{"formula": "ordered CoSbSe0.25S0.75", "sg": "#146", "xc": "HSE06", "theoretical band gap Eg [eV]": 1.32}
{"formula": "IrRu7", "sg": "Fm-3m", "xc": "r2SCAN", "unit-cell parameter a [Å]": 7.595, "density ρ [g/cm³]": 13.64, "average nearest-neighbor distance [Å]": 2.685, "shortest bond length from Ir to its first coordination sphere [Å]": 2.685, "longest Ir–neighbour distance in the first coordination sphere [Å]": 2.685}
{"formula": "Hf2S5SeSn", "sg": "#156", "case": "+3% biaxial strain parallel to (0001)", "xc": "r²SCAN+D3(BJ)", "remark": "doubtful: two programs disagree under rev-vdW-DF2", "ΔE vs. the undeformed cell [meV/atom]": 20.19}
{"formula": "A15 V3Ir", "sg": "Pm-3n", "xc": "PBEsol", "E_f [eV/atom]": -0.51}
{"formula": "CrCuGa2Ir2Ti2", "sg": "#115", "xc": "v2-sregTM", "magnetic moment per atom [μ_B/atom]": 0.18}
{"formula": "S3SeWZr", "sg": "#6", "case": "uniaxial strain ε = +3% along [001]", "xc": "GFN1-xTB (tight binding)", "remark": "doubtful: it relaxed to a cell whose proportions differ from the given one's by over 8%", "density of states within about 0.2 eV of the Fermi energy [states/eV per atom]": 0.873, "ΔE vs. the undeformed cell [meV/atom]": 3.978, "stress along the uniaxial loading direction (positive for tension) [GPa]": 1.959}
{"formula": "Cr4Al11", "sg": "P-1", "xc": "PBEsol+DMFT", "largest screened d-shell local moment in the paramagnetic phase [μB]": 1.568, "largest instantaneous d-shell magnetic moment [μB]": 2.485, "quasiparticle mass enhancement factor m*/mb": 2.397}
{"formula": "magnesium gold phosphide (MgAuP)", "sg": "#194", "xc": "TM", "density of states within about 0.2 eV of the Fermi energy [states/eV per atom]": 0.225}
{"formula": "Ca2BiNbO6", "sg": "C2/m", "case": "-3% uniaxial strain along [010]", "xc": "r2SCAN", "atomic volume [A^3/atom]": 13.8}
{"formula": "C8H6Se2", "sg": "#14", "xc": "r²SCAN+D3(BJ)", "Se-site bond length averaged over the 2 nearest neighbours [Å]": 1.872}
{"formula": "Nb3WAl2C2", "sg": "P3m1", "xc": "HSE12s", "bulk modulus [GPa]": 203}
{"formula": "Mo2S3Se3Sn", "sg": "#156", "xc": "v2-sregTM", "density of states within about 0.2 eV of the Fermi energy [states/eV per atom]": 0.146}
{"formula": "intermetallic NbCrPt6", "sg": "#123", "xc": "LDA", "magnetic moment per atom [μ_B/atom]": 0.43}
{"formula": "C16H11IO", "sg": "#1", "xc": "rVV10", "orientationally averaged effective hole mass (harmonic average) [m_0]": 2.023}
{"formula": "intermetallic Sr3Ir", "sg": "#182", "xc": "PBEsol", "density of states within about 0.2 eV of the Fermi energy [states/eV per atom]": 0.555, "G_VRH [GPa]": 12.95, "VRH-averaged elastic modulus E [GPa]": 32.80, "C11 [GPa]": 37.76, "C12 [GPa]": 14.51, "C13 [GPa]": 15.82}
{"formula": "intermetallic MnAu9Co2", "sg": "#123", "xc": "PBEsol", "density of states within about 0.4 eV of the Fermi energy [states/eV per atom]": 1.061, "electron spin polarization in an energy window around EF [%]": -73.76, "highest spin moment of any atom [μB]": 4.049}
{"formula": "Ga2MnO8P", "sg": "#65", "xc": "TM", "theoretical band gap Eg [eV]": 0.00}
{"formula": "C6H14N4O4S2", "sg": "P-1", "case": "at 1 GPa", "xc": "r²SCAN+D4", "theoretical smallest valence-to-conduction band gap at the same k-point [eV]": 2.750}
{"formula": "zirconium cobalt nitride (Zr2CoN2)", "sg": "#139", "xc": "MACE-MPA-0 (machine-learned potential)", "C44 [GPa]": 89.95, "Poisson's ratio (Hill)": 0.293, "longitudinal wave velocity of the polycrystalline aggregate [km/s]": 7.232, "shear sound speed (polycrystalline) [km/s]": 3.910, "elastic Debye temperature θD [K]": 564.0}
{"formula": "Lu2S3", "sg": "Fddd", "xc": "PBEsol", "median ħω of optical transitions [eV]": 5.424}
{"formula": "Ge4N8PbSi", "sg": "#82", "case": "uniaxially strained by +1.6% along [001], zero transverse strain", "xc": "r2SCAN", "ΔE vs. the undeformed cell [meV/atom]": 2.219, "stress along the uniaxial loading direction (positive for tension) [GPa]": 4.186}
{"formula": "Cu3AsSe4", "sg": "P-43m", "xc": "MS2", "density of states within about 0.2 eV of the Fermi energy [states/eV per atom]": 0.362}
{"formula": "silver tin bismuth telluride (AgSnBi2Te4)", "sg": "#10", "case": "under an applied pressure of 8 GPa", "xc": "WC", "theoretical band gap Eg [eV]": 0.00}
{"formula": "intermetallic LaIr2In2", "sg": "#139", "xc": "SevenNet-l3i5 (machine-learned potential)", "remark": "doubtful: it relaxed to a cell whose proportions differ from the given one's by over 8%", "E_f [eV/atom]": -0.27}